formula	space group	system	method	remark	result	lab value
SrRhSn	P4/nmm	-	r2SCAN	-	phonon-limited in-plane resistivity ρ_ab at 300 K 33.63 micro-ohm cm; 300 K lattice-scattering resistivity along c 42.91 micro-ohm cm; λ 0.326; conduction-electron mean free path at 300 K 5.882 nm	-
YZrCu2In2	P-6m2, hexagonal	-	r²SCAN+SOC	-	average volume per atom 20.4 Å3/atom	-
PtZn2Ga	P6_3/mmc, hexagonal	-	r2SCAN	-	crystal density 10.52 g/cm³; ⟨d_NN⟩ 2.530 angstrom; a-axis lattice constant 4.242 angstrom; c-axis length 8.015 angstrom; average distance from the Ga site to its 3 nearest neighbors 2.449 angstrom	-
ordered Ba0.5Ca0.5Si2	I-4m2, tetragonal	-	PET-OMat-S (machine-learned potential)	-	lowest optical phonon frequency at Γ (imaginary shown as negative) 109.2 cm⁻¹	-
MgGa2SiN4	Pmm2, orthorhombic	-	r2SCAN	-	calculated energy band gap 2.01 eV	-
RbKAgNbO4	I-4, tetragonal	-	PBEsol	-	average electronic part of the relative permittivity 3.313; long-wavelength index of refraction (isotropic average) 1.820; double refraction (n_e − n_o) 0.060	-
D03 Fe3Ge	-	-2.4% uniaxial strain along [111]	PBEsol	without LO-TO splitting	highest-frequency Γ mode without LO–TO splitting 296 cm⁻¹	-
LiAg2NbSe2S2	P2, monoclinic	-	optB88-vdW	doubtful	effective mass of electrons 1.18 m_0	-
Hg3SSeTe	Imm2, orthorhombic	-	LAK	doubtful: it includes the strain energy of another functional's geometry	ΔE_f -0.02 eV per atom	-
MgRuO4	Pnc2, orthorhombic	+1.6% biaxial strain in the (001) plane	HSE06	doubtful: it relaxed to a cell whose proportions differ from the given one's by over 8%	calculated min. direct gap 1.096 eV; elastic strain energy 3.928 meV atom⁻¹; mean in-plane stress σ_∥ (positive = tensile) 3.645 GPa	-
Y3Sc2GaN6	P3m1, trigonal	on the lattice of Y3Sc2InN6	LDA	-	calculated energy band gap 0.29 eV	-
Mg2PbO4	Fd-3m	-	MS2	doubtful: it includes the strain energy of another functional's geometry	ΔE_f -2.10 eV per atom	-
Ir5Cu	P4/mmm, tetragonal	-	SevenNet-l3i5 (machine-learned potential)	-	B_0 304 GPa	-
Ge5SSe3Te	R3m	-	LDA	-	lowest optical phonon frequency at Γ (imaginary shown as negative) 46.46 cm⁻¹	-
TaTiCN	Pmn21	-	MACE-MPA-0 (machine-learned potential)	-	B_0 289 GPa	-
CdHgMn2Te4	P3m1, trigonal	-	r2SCAN	not the ground state	largest single-site spin moment (m_max) 4.615 Bohr magnetons	-
CdHgZn2S4	Cm, monoclinic	-0.75% uniaxial strain along [010]	r2SCAN	-	a-axis lattice constant 14.71 angstrom; b 3.934 angstrom; c-axis length 6.970 angstrom; crystal density 5.299 g/cm³; ⟨d_NN⟩ 2.389 angstrom; smallest first-neighbour distance of sulfur 2.321 angstrom	-
CsAlH2	Cmcm, orthorhombic	-	PET-OMat-S (machine-learned potential)	-	ΔE_f -0.21 eV per atom	-
ZnZrO3	Pnma	-	r²SCAN+D3(BJ)-ATM	-	effective mass of electrons 0.44 m_0	-
Mg3ZnSTe3	R3m, rhombohedral	-	PBEsol	-	lowest optical phonon frequency at Γ (imaginary shown as negative) 29.32 cm⁻¹; average electronic part of the relative permittivity 6.144; long-wavelength index of refraction (isotropic average) 2.479	-
stannite Cu2ZnSiTe4	I-42m, tetragonal	at 1.5 GPa	evGW0@r²SCAN	-	calculated min. direct gap 1.019 eV	Cu2ZnSiTe4 (tetragonal, I-42m) at ambient pressure: band gap = 1.47 eV
B6Ge	R-3m	-	HSE06	without LO-TO splitting	highest-frequency Γ mode without LO–TO splitting 1008 cm⁻¹	-
Ba2Nb2O7	C2/m, monoclinic	at 16 GPa	r2SCAN	-	calculated energy band gap 3.06 eV	-
InAl3As2Sb2	R3m, rhombohedral	-	r2SCAN	-	lowest optical phonon frequency at Γ (imaginary shown as negative) 42.35 cm⁻¹	-